Calculated properties

Formula	Symmetry	Theory	First-stage gravimetric zinc release capacity [%]
PdPtZn2 intermetallic	No. 123	r²SCAN	7.6